Computed values

formula	symmetry	case	method	remark	total energy with respect to the P-1 configuration with 54% unlike-atom pairs [meV/atom]
CuClI	P1	P1 ordering, 50% unlike pairs	DFT (r2SCAN)	doubtful: it includes the strain energy of another functional's geometry	10.28